{"compound": "S on Si's site near the interface of pseudomorphic Si0.75Ge0.25 on Si(001)", "system": "in the Si0.75Ge0.25, 3.3 Å away from interface 1", "method": "r2SCAN", "remark": "one site in one model; one charge is only metastable; the same calculation in HSE06 missed its lab check", "energy of the +2/+1 transition level relative to the valence-band edge of Si0.75Ge0.25 [eV]": -0.02}
{"compound": "gas-phase ligand exchange TaH3Cp2 + Al(CH3)3 → TaH2(CH3)Cp2 + AlH(CH3)2", "method": "ωB97M-V//ωB97X-D3(BJ)", "remark": "not checked against measurements", "ΔH_rxn at 298 K [kJ/mol]": 67.9, "ΔG_r at 1 bar and 100 °C [kJ/mol]": 69.4, "ΔG_r at 1 bar and 200 °C [kJ/mol]": 69.3, "ΔG_r at 1 bar and 300 °C [kJ/mol]": 69.2, "ΔG_r at 1 bar and 400 °C [kJ/mol]": 69.0}
{"compound": "wurtzite aluminum nitride", "system": "Pt_Al center, charge state +1, 2 unpaired electrons, free-carrier scattering neglected, directionally averaged", "method": "HSE06 (partly with r2SCAN force constants) + T-matrix and Boltzmann transport", "remark": "the same calculation in r2SCAN missed its lab check on dopants that give free carriers; the defect's scattering is probably a little low; leaves out scattering by the defect's spin or reorientation", "κ_L at 300 K with 1 × 10¹⁷ defects/cm³ [W/m·K]": 336, "phonon heat conductivity for 1 × 10¹⁸ defects per cubic centimetre at 300 K [W/m·K]": 315, "lattice thermal conductivity (LTC) with 1 × 10^19 defects/cm^3 at T = 300 K [W/m·K]": 242, "k_ph (300 K, defect conc. 1e20 cm⁻³) [W/m·K]": 104, "lattice thermal conductivity (LTC) with 1 × 10^21 defects/cm^3 at T = 300 K [W/m·K]": 23.9}
{"compound": "dissociative ionization of gaseous Co(CO)2(NO)(OH2) to Co(CO)2(NO)⁺ + H2O + 2e⁻ by electron impact", "method": "CCSD(T)//ωB97X-D3(BJ)", "remark": "not checked against measurements; some of this molecule's thresholds have a large triples correction", "reaction threshold energy from thermochemistry at 0 K [eV]": 8.30}
{"compound": "α-Al2O3", "space_group": "R-3c", "system": "C on O's site next to C on O's site, charge -1, spin 1/2, about C1 symmetry, nucleus: Al with 5 O at 1.87 to 2.05 Å and 1 C at 1.92 Å, 2.76 Å from the atom with the most spin", "method": "DD-PBE0 on HSE06 geometries", "²⁷Al nuclear quadrupole coupling constant (NQCC) [MHz]": -10.1, "integrated spin magnetization in the atom's Voronoi volume [electrons]": 0.047}
{"compound": "hydroxylated monoclinic HfO2(-111), with 2.3 terminal OH and 2.3 bridging OH per nm²", "system": "O atom (in C11H19O2; bonded to C, and to Hf of the surface; accepting an H bond from O; one of 2 alike) of reacted 2,2,6,6-tetramethyl-3,5-heptanedione (enol) (split into C11H19O2 (on Hf) and H (on O)), coverage 0.57 per nm²", "method": "r2SCAN ΔSCF on r2SCAN+rVV10 geometries", "remark": "its lab check passed, but had no case like this; other products may be lower", "E_B(O 1s) (adsorbate-free surface E_vac = 0, calibrated to one experimental line) [eV]": 536.65, "O 1s relative binding energy (substrate line set to zero) [eV]": 1.44, "initial-state contribution to the O 1s core-level shift relative to the substrate peak [eV]": 0.79, "O 1s core-level shift from the substrate line (final-state part only) [eV]": 0.65}
{"compound": "gaseous Mo(CO)5(py)", "system": "name: pentacarbonyl(pyridine)molybdenum", "method": "r2SCAN-D4//ωB97X-D3(BJ)", "remark": "not checked against measurements", "vertical ionization potential [eV]": 7.61, "adiabatic ionisation potential (AIP) [eV]": 7.43, "vertical EA [eV]": 0.74, "adiabatic electron affinity EA_ad [eV]": 0.97, "vertical detachment energy of the anion [eV]": 1.01}
{"compound": "the reaction ZrBr4* → ZrBr3* + Br* on Al-terminated D023-ZrAl3(110)", "method": "harmonic transition-state theory on optB88-vdW//rev-vdW-DF2", "remark": "the same calculation in rev-vdW-DF2 missed its lab check on barriers", "200 °C forward rate constant, log10(k/s⁻¹)": 5.0, "300 °C forward rate constant, log10(k/s⁻¹)": 6.4, "400 °C forward rate constant, log10(k/s⁻¹)": 7.4, "log10 of the reverse reaction rate per site in s⁻¹ at unit coverages and 300 °C": 8.6, "log10 of the reactive sticking probability at 300 °C": 0.0}